Computed values

The etch step (*Si)GeCl3 + Cl(g) → *Si• + GeCl4(g) (Cl• breaking the last Ge-Si back bond, from the Ge side) on Si(111) terminated with one H per outermost Si atom (periodic surface cell, 1.15 nm² in area) was studied in HSE06-D3(BJ)//r²SCAN+rVV10 with a CCSD(T) cluster correction (remark: this method missed its lab check on barriers; its electronic state is in doubt; semilocal DFT tends to lower or remove radicals' barriers; the saddle covers only a later part of the step), where its overall barrier (largest rise from any state to a later one, desorption included) equals 0.44 eV.
the activated complex in the gas-phase abstraction reaction of SiF4 with atomic hydrogen that yields SiF3 and HF (reaction path with 2S+1 = 2) was studied in ωB97X-D3(BJ), where its Si-F distance (breaking bond) equals 2.01 Å, its Si-F Mayer bond order (breaking bond) equals 0.46, its H-F distance (forming bond) equals 1.17 Å and its H-F Mayer bond order (forming bond) equals 0.47.
Within rev-vdW-DF2, Ta(CH3)3Cl2* + AlH3* → Ta(CH3)3Cl* + AlH3Cl* on Al3Ta(110) (Al termination) (remark: a lower path, on which other bonds change too, may exist) is found to have a Ta-Cl distance in the transition state (breaking bond) of 2.72 Å, a Cl-Al distance in the transition state (forming bond) of 2.79 Å, a magnitude of the transition state's imaginary frequency (rigid slab) of 50 cm-1, a net Bader charge on the adsorbate in the transition state of -1.29 e and a zero-point correction to the forward barrier of -0.05 eV.
The band of the antisymmetric N-H stretch of hydrogen-bonded NH2 bonded to two Si (one mode per cell) at the reacting site after the step N-MoCl4* + NH3 → N-MoCl3(NH2)* + HCl (earlier: MoCl5 binds at N-H and loses Cl as HCl; one surface proton had also moved) on (0001) face of beta-Si3N4 carrying 6.0 NH2 sites and 6.0 NH sites per nm² (computational cell 1.5 nm² in area) was studied in r²SCAN+rVV10 (remark: such values missed their lab check in r2SCAN+rVV10; the product may have lower forms; rough for a hydrogen-bonded group), where its anharmonic wavenumber (Morse estimate) equals 2677 cm-1.
Within DFT-LDA, tetragonal (P42/nmc) Hf0.5Zr0.5O2 with Al on 12.5% of the cation sites, Ti on 6.25% of the cation sites and compensating vacancies on 3.12% of the O sites (stress-free, one quasi-random Hf13Zr13Al4Ti2O62 cell) (remark: not checked against measurements; the tetragonal cell is distorted, and is tetragonal only on average) is found to have a mean optical permittivity of 5.13.
Within r²SCAN ΔSCF on r²SCAN+rVV10 geometries, an I atom (bonded to Hf; I-Hf 2.69 Å; one of 2 alike) of intact adsorbed HfI4 on amorphous SiO2 with a surface OH density of 4.1 nm⁻² (surface coverage 0.69 nm⁻²) (remark: not checked against measurements; one small patch, and a learned potential made the glass; the surface is metastable, as it has a lower form) is found to have a core-level I 3d5/2 binding-energy shift (relative to I bonded to Hf in gaseous HfI4) of -1.58 eV, an initial-state part of the I 3d5/2 shift (relative to I bonded to Hf in gaseous HfI4) of -0.96 eV and a final-state (screening) part of the I 3d5/2 shift (relative to I bonded to Hf in gaseous HfI4) of -0.62 eV.
Within rev-vdW-DF2, the reaction SiCl3CH3* → CH3* + SiCl3* on Si-terminated TiSi(210) (axes b < c < a) (remark: a lower path, on which other bonds change too, may exist) is found to have a C-Si distance in the transition state (breaking bond) of 2.42 Å, a magnitude of the transition state's imaginary frequency (rigid slab) of 501 cm-1, a net Bader charge on the adsorbate in the transition state of -0.64 e and a zero-point correction to the forward barrier of -0.09 eV.
A Ga atom (bonded to 4 O at 1.81 to 1.89 Å) in amorphous InGaZnO4 of low density (5.24 g/cm³) (defect-free, quenched sample 5) was studied in r²SCAN (remark: such values missed their lab check; a learned potential made the glass), where its quadrupole coupling C_Q of ⁷¹Ga equals 11.7 MHz and its field-gradient asymmetry η equals 0.08.
one Ca atom on free-standing pristine monolayer 1H-MoTe2 (at the transition state for passing through) was studied in r²SCAN+rVV10, where its deformation energy of the sheet equals 4.74 eV.
the gas-phase dissociation Co(SiH3)(CO)4⁻ → Co(CO)4 + SiH3⁻ was studied in ωB97M-V//ωB97X-D3(BJ) (remark: not checked against measurements; the double hybrid and the other functionals disagree), where its dissociation energy at 0 K equals 1.65 eV.
N_i diffusion in RhAl (Pm-3m, no. 221) was studied in r²SCAN+rVV10 on rescaled r²SCAN geometries (remark: not checked against measurements), where its migration barrier for diffusion in three dimensions (without zero-point energy) equals 0.17 eV and its migration barrier for diffusion in three dimensions (with zero-point energy from r2SCAN) equals 0.16 eV.
Within HSE06-D3(BJ)//r²SCAN+rVV10, the reaction Ru(tmm)(CO)3 → Ru(tmm)(CO)2* + CO (Ru(tmm)(CO)3 = tricarbonyl(trimethylenemethane)ruthenium) at a full inhibitor layer of (dimethylamino)trimethylsilane (bound by SiMe3(NMe2) + H* → SiC3H9* + C2H7N; 2.5 per nm²) on OH-terminated amorphous HfO2 (6.7 OH nm⁻²) (1.19 nm² of surface per supercell) (remark: not checked against measurements; one patch of a glass that a learned potential made; the separated products may be too high) is found to have a reaction energy (from the separated reactants to the separated products) of 1.69 eV.